Within PBEsol, the (010) surface of BaLa5Sb6 (C2/m, #12) (film 13.9 angstroms in thickness) (remark: doubtful: this method may have relaxed the cell to another structure than the given one) is found to have a surface formation energy of 0.98 J/m2.
ordered Cs0.5K0.5C (Pnma, #62) was studied in rev-vdW-DF2, where its calculated band-gap energy equals 3.37 eV.